| formula | space group | case | method | share of the lattice thermal conductivity that is tunnelling between modes at 300 K by the Boltzmann equation in HSE06, with one element's mass changed [%] | share of the heat-carrying phonons' scattering that is by four-phonon collisions at 300 K by the Boltzmann equation in HSE06, with one element's mass changed [%] | free path beyond which half of the heat is carried at 300 K by the Boltzmann equation in HSE06, with one element's mass changed [nm] | lattice thermal conductivity along a at 300 K by the Boltzmann equation in HSE06, with one element's mass changed [W/(m K)] | lattice thermal conductivity along b at 300 K by the Boltzmann equation in HSE06, with one element's mass changed [W/(m K)] | lattice thermal conductivity along c at 300 K by the Boltzmann equation in HSE06, with one element's mass changed [W/(m K)] |
|---|---|---|---|---|---|---|---|---|---|
| Al2GeTe | I-42d, #122 | temperature: 300, mass of: Al, mass: 69.7 | Boltzmann equation in the hybrid HSE06, with Al's mass set to 69.7 | 1.06 | 9.7 | 123.4 | 13.63 | 13.63 | 13.27 |